Calculated properties

PtSSe, sheet, +4.8% biaxial strain in its plane by GFN1-xTB (tight binding) -> strain-induced change in total energy 38.83 meV atom⁻¹, mean in-plane 2D stress (positive = tensile) 3.128 N/m
GeBi₂Sb₂Te₇ (P3m1, no. 156), +2% (0001) biaxial strain by rev-vdW-DF2 -> strain-induced change in total energy 5.212 meV atom⁻¹, average in-plane stress (σxx + σyy)/2 (tensile > 0) 1.265 GPa
AlInO₃ (R32, no. 155), under uniaxial strain of +1.5% in the [0001] direction by GGA-PBEsol -> strain-induced change in total energy 1.715 meV atom⁻¹, uniaxial stress (tension positive) 3.599 GPa
Ni2Cu5 (C2/m), +3.6% biaxial strain in the (001) plane, other dimensions held by EAM (force field) -> strain-induced change in total energy 25.39 meV atom⁻¹, average in-plane stress (σxx + σyy)/2 (tensile > 0) 8.732 GPa
Ba₂PCl (R3̄m, no. 166), under uniaxial strain of +3% in the [11̄00] direction by GGA-PBE -> strain-induced change in total energy 4.641 meV atom⁻¹, uniaxial stress (tension positive) 1.353 GPa
SnGeSb4Se8 (Cm), -3% biaxial strain in the (010) plane by r²SCAN (remark: doubtful: the cells may differ in a second way, such as a distortion that only some of them made, so their differences needn't come from the stated change) -> strain-induced change in total energy 8.563 meV atom⁻¹, average in-plane stress (σxx + σyy)/2 (tensile > 0) -1.173 GPa
Ru₂PS₂Br (P2₁, no. 4), +1.5% (001) biaxial strain by PET-MAD-S 1.6 (machine-learned potential) -> strain-induced change in total energy 7.999 meV atom⁻¹, average in-plane stress (σxx + σyy)/2 (tensile > 0) 4.983 GPa
B20 SnRh, under uniaxial strain of -0.5% in the [110] direction by GGA-PBEsol -> strain-induced change in total energy 0.186 meV atom⁻¹, uniaxial stress (tension positive) -0.675 GPa
14H-SiC (P3m1), -2.4% biaxial strain in the (0001) plane by MEAM (force field) -> strain-induced change in total energy 20.96 meV atom⁻¹, average in-plane stress (σxx + σyy)/2 (tensile > 0) -13.66 GPa
Mo₃SSe₃Te₂, 2D slab, in-plane strain: -0.5%, biaxial by PET-OMAD-S (machine-learned potential) -> strain-induced change in total energy 0.684 meV atom⁻¹, mean in-plane 2D stress (positive = tensile) -0.675 N/m
Hf₂SSe₃ (P3m1, no. 156), -1.5% (0001) biaxial strain by MACE-MPA-0+D3(BJ) (machine-learned potential) -> strain-induced change in total energy 4.701 meV atom⁻¹, average in-plane stress (σxx + σyy)/2 (tensile > 0) -2.215 GPa
Ni₃Fe₂Mn (P4/mmm, no. 123), +1% (001) biaxial strain by MACE-MPA-0 (machine-learned potential) -> strain-induced change in total energy 1.127 meV atom⁻¹, average in-plane stress (σxx + σyy)/2 (tensile > 0) 1.506 GPa
Al₄ZnMgO₈ (F4̄3m, no. 216), +1.5% (001) biaxial strain by SevenNet-l3i5 (machine-learned potential) -> strain-induced change in total energy 3.239 meV atom⁻¹, average in-plane stress (σxx + σyy)/2 (tensile > 0) 3.495 GPa
Mg₄S₂SeTe (P3m1, no. 156), (0001)-plane biaxial strain: -4.5%, cell clamped out of plane by PET-OMat-S (machine-learned potential) -> strain-induced change in total energy 38.16 meV atom⁻¹, average in-plane stress (σxx + σyy)/2 (tensile > 0) -5.568 GPa
GeSi₇C₈ (P3m1, no. 156), [11̄00]–[0001] shear strain: +0.75% by GGA-PBE -> strain-induced change in total energy 0.287 meV atom⁻¹, shearing stress (τ) 1.150 GPa
cubic ScN, -2.25% (001) biaxial strain by GGA-PBEsol -> strain-induced change in total energy 19.03 meV atom⁻¹, average in-plane stress (σxx + σyy)/2 (tensile > 0) -12.54 GPa
Zr₃HfBa₄O₁₂ (Im3̄m, no. 229), +2% (001) biaxial strain by PET-OMAD-S (machine-learned potential) -> strain-induced change in total energy 11.83 meV atom⁻¹, average in-plane stress (σxx + σyy)/2 (tensile > 0) 6.236 GPa
GeSi3 (C2), -3% biaxial strain in the (001) plane by MACE-MPA-0 (machine-learned potential) -> strain-induced change in total energy 14.74 meV atom⁻¹, average in-plane stress (σxx + σyy)/2 (tensile > 0) -3.589 GPa
δ-MgB₂H₈, (100)-plane biaxial strain: +1%, cell clamped out of plane by MACE-MPA-0 (machine-learned potential) -> strain-induced change in total energy 0.402 meV atom⁻¹, average in-plane stress (σxx + σyy)/2 (tensile > 0) 0.703 GPa
CoFe₅Mn (Cm, no. 8), +1.5% (100) biaxial strain by SevenNet-l3i5 (machine-learned potential) -> strain-induced change in total energy 5.512 meV atom⁻¹, average in-plane stress (σxx + σyy)/2 (tensile > 0) 5.084 GPa
TaNbP2 (Imm2), +1% biaxial strain in the (010) plane by r²SCAN -> strain-induced change in total energy 2.945 meV atom⁻¹, average in-plane stress (σxx + σyy)/2 (tensile > 0) 3.243 GPa
NiCoGe₂ (Pmc2₁, no. 26), -2% (100) biaxial strain by r²SCAN -> strain-induced change in total energy 7.437 meV atom⁻¹, average in-plane stress (σxx + σyy)/2 (tensile > 0) -4.822 GPa
In₈P₃As₅ (Pm, no. 6), -1% (001) biaxial strain by r²SCAN -> strain-induced change in total energy 2.354 meV atom⁻¹, average in-plane stress (σxx + σyy)/2 (tensile > 0) -1.360 GPa
zincblende ZnTe, +0.75% (001) biaxial strain by GGA-PBEsol -> strain-induced change in total energy 0.565 meV atom⁻¹, average in-plane stress (σxx + σyy)/2 (tensile > 0) 0.486 GPa